Simulation summary

formula; symmetry; method; slope of E_g versus pressure [meV/GPa]; calculated band-gap deformation potential dE_g/d ln V [eV]; calculated change in the smallest direct energy gap per unit volumetric strain [eV]; d ln μ/d ln V of the magnetic moment μ; bulk modulus under hydrostatic loading [GPa]
manganese(II) thiocyanate (Mn(SCN)2); C2/m, #12; r2SCAN+rVV10; -130; 2.49; 2.25; 0.05; 19.2